Computed values

formula & symmetry & method & theoretical bandgap energy [eV] \\
\hline
Sc2Cu4AlGa5 & Cmmm & DFT-HSE06 & 0.00 \\